gaseous Mo(CO)2(NH3), name: amminedicarbonylmolybdenum by binary-encounter-Bethe (BEB) theory on G0W0 levels//ωB97X-D3(BJ) (remark: not checked against measurements; a ground state's spin is unsure) → electron-impact ionization rate coefficient (Maxwellian electrons, kT = 2 eV) 2.6e-15 m³/s, electron-impact ionization rate coefficient (Maxwellian electrons, kT = 3 eV) 1.1e-14 m³/s, electron-impact ionization rate coefficient (Maxwellian electrons, kT = 5 eV) 4.5e-14 m³/s, electron-impact ionization rate coefficient (Maxwellian electrons, kT = 10 eV) 1.6e-13 m³/s
gaseous Se(tBu)2, name: bis(tert-butyl)selenium by binary-encounter-Bethe (BEB) theory on Hartree-Fock orbitals with an ωB97M-V threshold (remark: not checked against measurements) → electron-impact ionization rate coefficient (Maxwellian electrons, kT = 2 eV) 1e-15 m³/s, electron-impact ionization rate coefficient (Maxwellian electrons, kT = 3 eV) 6.3e-15 m³/s, electron-impact ionization rate coefficient (Maxwellian electrons, kT = 5 eV) 3.6e-14 m³/s, electron-impact ionization rate coefficient (Maxwellian electrons, kT = 10 eV) 1.8e-13 m³/s
gaseous Nb(NtBu)(OH)2, name: (tert-butylimido)dihydroxoniobium by binary-encounter-Bethe (BEB) theory on G0W0 levels//ωB97X-D3(BJ) (remark: not checked against measurements) → electron-impact ionization rate coefficient (Maxwellian electrons, kT = 2 eV) 8.9e-16 m³/s, electron-impact ionization rate coefficient (Maxwellian electrons, kT = 3 eV) 5.9e-15 m³/s, electron-impact ionization rate coefficient (Maxwellian electrons, kT = 5 eV) 3.5e-14 m³/s, electron-impact ionization rate coefficient (Maxwellian electrons, kT = 10 eV) 1.7e-13 m³/s
gaseous SnCl2(OH)2, name: dichlorodihydroxotin by binary-encounter-Bethe (BEB) theory on G0W0 levels//ωB97X-D3(BJ) (remark: not checked against measurements) → electron-impact ionization rate coefficient (Maxwellian electrons, kT = 2 eV) 1.6e-16 m³/s, electron-impact ionization rate coefficient (Maxwellian electrons, kT = 3 eV) 1.8e-15 m³/s, electron-impact ionization rate coefficient (Maxwellian electrons, kT = 5 eV) 1.5e-14 m³/s, electron-impact ionization rate coefficient (Maxwellian electrons, kT = 10 eV) 8.5e-14 m³/s
gaseous TiEt, name: ethyltitanium by binary-encounter-Bethe (BEB) theory on G0W0 levels//ωB97X-D3(BJ) (remark: not checked against measurements) → electron-impact ionization rate coefficient (Maxwellian electrons, kT = 2 eV) 1.6e-15 m³/s, electron-impact ionization rate coefficient (Maxwellian electrons, kT = 3 eV) 7.5e-15 m³/s, electron-impact ionization rate coefficient (Maxwellian electrons, kT = 5 eV) 3.1e-14 m³/s, electron-impact ionization rate coefficient (Maxwellian electrons, kT = 10 eV) 1.1e-13 m³/s
gaseous SnCl3(acac), name: (acetylacetonato)trichlorotin by binary-encounter-Bethe (BEB) theory on G0W0 levels//ωB97X-D3(BJ) (remark: not checked against measurements) → electron-impact ionization rate coefficient (Maxwellian electrons, kT = 2 eV) 5.3e-16 m³/s, electron-impact ionization rate coefficient (Maxwellian electrons, kT = 3 eV) 5e-15 m³/s, electron-impact ionization rate coefficient (Maxwellian electrons, kT = 5 eV) 3.5e-14 m³/s, electron-impact ionization rate coefficient (Maxwellian electrons, kT = 10 eV) 1.9e-13 m³/s
gaseous Ti(vinyl)Cl3, name: trichloro(vinyl)titanium by binary-encounter-Bethe (BEB) theory on G0W0 levels//ωB97X-D3(BJ) (remark: not checked against measurements) → electron-impact ionization rate coefficient (Maxwellian electrons, kT = 2 eV) 3.4e-16 m³/s, electron-impact ionization rate coefficient (Maxwellian electrons, kT = 3 eV) 3.4e-15 m³/s, electron-impact ionization rate coefficient (Maxwellian electrons, kT = 5 eV) 2.4e-14 m³/s, electron-impact ionization rate coefficient (Maxwellian electrons, kT = 10 eV) 1.3e-13 m³/s
gaseous ZnEt(NHMe), name: ethyl(methylamido)zinc by binary-encounter-Bethe (BEB) theory on G0W0 levels//ωB97X-D3(BJ) (remark: not checked against measurements) → electron-impact ionization rate coefficient (Maxwellian electrons, kT = 2 eV) 5.2e-16 m³/s, electron-impact ionization rate coefficient (Maxwellian electrons, kT = 3 eV) 3.6e-15 m³/s, electron-impact ionization rate coefficient (Maxwellian electrons, kT = 5 eV) 2.1e-14 m³/s, electron-impact ionization rate coefficient (Maxwellian electrons, kT = 10 eV) 1e-13 m³/s
gaseous Si(OtBu)3, name: tris(tert-butoxo)silicon by binary-encounter-Bethe (BEB) theory on G0W0 levels//ωB97X-D3(BJ) (remark: not checked against measurements) → electron-impact ionization rate coefficient (Maxwellian electrons, kT = 2 eV) 9.4e-16 m³/s, electron-impact ionization rate coefficient (Maxwellian electrons, kT = 3 eV) 7.6e-15 m³/s, electron-impact ionization rate coefficient (Maxwellian electrons, kT = 5 eV) 5.2e-14 m³/s, electron-impact ionization rate coefficient (Maxwellian electrons, kT = 10 eV) 2.9e-13 m³/s
gaseous Nb(SH)3, name: tris(sulfanyl)niobium by binary-encounter-Bethe (BEB) theory on G0W0 levels//ωB97X-D3(BJ) (remark: not checked against measurements) → electron-impact ionization rate coefficient (Maxwellian electrons, kT = 2 eV) 1e-15 m³/s, electron-impact ionization rate coefficient (Maxwellian electrons, kT = 3 eV) 6.9e-15 m³/s, electron-impact ionization rate coefficient (Maxwellian electrons, kT = 5 eV) 3.7e-14 m³/s, electron-impact ionization rate coefficient (Maxwellian electrons, kT = 10 eV) 1.6e-13 m³/s
gaseous WF3Cl2, name: dichlorotrifluorotungsten by binary-encounter-Bethe (BEB) theory on G0W0 levels//ωB97X-D3(BJ) (remark: not checked against measurements) → electron-impact ionization rate coefficient (Maxwellian electrons, kT = 2 eV) 1.8e-16 m³/s, electron-impact ionization rate coefficient (Maxwellian electrons, kT = 3 eV) 1.8e-15 m³/s, electron-impact ionization rate coefficient (Maxwellian electrons, kT = 5 eV) 1.4e-14 m³/s, electron-impact ionization rate coefficient (Maxwellian electrons, kT = 10 eV) 8.2e-14 m³/s
gaseous Te(NCO)2, name: bis(isocyanato)tellurium by binary-encounter-Bethe (BEB) theory on G0W0 levels//ωB97X-D3(BJ) (remark: not checked against measurements) → electron-impact ionization rate coefficient (Maxwellian electrons, kT = 2 eV) 4.3e-16 m³/s, electron-impact ionization rate coefficient (Maxwellian electrons, kT = 3 eV) 3e-15 m³/s, electron-impact ionization rate coefficient (Maxwellian electrons, kT = 5 eV) 1.8e-14 m³/s, electron-impact ionization rate coefficient (Maxwellian electrons, kT = 10 eV) 9.2e-14 m³/s
gaseous SeOCl2, name: dichlorooxoselenium by binary-encounter-Bethe (BEB) theory on G0W0 levels//ωB97X-D3(BJ) (remark: not checked against measurements) → electron-impact ionization rate coefficient (Maxwellian electrons, kT = 2 eV) 1.8e-16 m³/s, electron-impact ionization rate coefficient (Maxwellian electrons, kT = 3 eV) 1.8e-15 m³/s, electron-impact ionization rate coefficient (Maxwellian electrons, kT = 5 eV) 1.4e-14 m³/s, electron-impact ionization rate coefficient (Maxwellian electrons, kT = 10 eV) 7.7e-14 m³/s
gaseous Pd(hfac), name: (hexafluoroacetylacetonato)palladium by binary-encounter-Bethe (BEB) theory on G0W0 levels//ωB97X-D3(BJ) (remark: not checked against measurements) → electron-impact ionization rate coefficient (Maxwellian electrons, kT = 2 eV) 4e-16 m³/s, electron-impact ionization rate coefficient (Maxwellian electrons, kT = 3 eV) 3.3e-15 m³/s, electron-impact ionization rate coefficient (Maxwellian electrons, kT = 5 eV) 2.3e-14 m³/s, electron-impact ionization rate coefficient (Maxwellian electrons, kT = 10 eV) 1.3e-13 m³/s
gaseous Ge(GeH3)Cl3, name: trichloro(germyl)germane by binary-encounter-Bethe (BEB) theory on G0W0 levels//ωB97X-D3(BJ) (remark: not checked against measurements) → electron-impact ionization rate coefficient (Maxwellian electrons, kT = 2 eV) 3.4e-16 m³/s, electron-impact ionization rate coefficient (Maxwellian electrons, kT = 3 eV) 3.4e-15 m³/s, electron-impact ionization rate coefficient (Maxwellian electrons, kT = 5 eV) 2.5e-14 m³/s, electron-impact ionization rate coefficient (Maxwellian electrons, kT = 10 eV) 1.3e-13 m³/s